{"compound": "bare β-Ga2O3(010)", "system": "surface Ga atom (bonded to 3 O, and to Cl of the adsorbate; 0.1 Å below the adsorbate-free surface's top heavy atom; one of 4 alike) beside reacted SiCl4 (split into Cl2Si (on O) and 2 × Cl (on Ga)), coverage 0.73 per nm²", "method": "r²SCAN ΔSCF on r²SCAN+rVV10 geometries", "remark": "its lab check passed, but had no case like this; the surface is metastable, as it has a lower form; its calibration, in a metal, may not carry over; other products may be lower", "Ga 2p3/2 core-level binding energy (CLBE, from the surface's pre-adsorption vacuum level, aligned to one measured peak) [eV]": 1123.52}
{"compound": "bare (10-10) face of GaN", "system": "surface Ga atom (bonded to 4 N, and to Ga of the adsorbate; 1.1 Å below the adsorbate-free surface's top heavy atom) beside reacted GaMe3 (split into CH3Ga (on Ga and N) and 2 × CH3 (on Ga)), 1.01 nm⁻² coverage", "method": "HSE06 ΔSCF on r²SCAN+rVV10 geometries", "remark": "its lab check passed, but had no case like this; its calibration, in a metal, may not carry over; other products may be lower", "Ga 2p3/2 core-level binding energy (CLBE, from the surface's pre-adsorption vacuum level, aligned to one measured peak) [eV]": 1121.67}
{"compound": "bare (110) face of GaAs", "system": "surface Ga atom (bonded to 3 As, and to C of the adsorbate; 0.3 Å below the adsorbate-free surface's top heavy atom) beside intact adsorbed hexafluorobutadiene, 0.74 nm⁻² coverage", "method": "HSE06 ΔSCF on r²SCAN+rVV10 geometries", "remark": "its lab check passed, but had no case like this; its calibration, in a metal, may not carry over", "Ga 2p3/2 core-level binding energy (CLBE, from the surface's pre-adsorption vacuum level, aligned to one measured peak) [eV]": 1121.72}
{"compound": "amorphous InGaZnO4 with 6.9 OH per nm²", "system": "surface Ga atom (bonded to 4 O, and to Cl of the adsorbate; 2.3 Å below the adsorbate-free surface's top heavy atom) beside the adsorbed product of the step O-H* + O-ZrCl3* → (O)2ZrCl2* + HCl (earlier: ZrCl4 binds at O-H and loses Cl as HCl), coverage 0.86 per nm²", "method": "PBEsol ΔSCF on r²SCAN+rVV10 geometries", "remark": "its lab check passed, but had no case like this; one small patch, and a learned potential made the glass; the surface is metastable, as it has a lower form; its calibration, in a metal, may not carry over; the product may have lower forms", "Ga 2p3/2 core-level binding energy (CLBE, from the surface's pre-adsorption vacuum level, aligned to one measured peak) [eV]": 1121.86}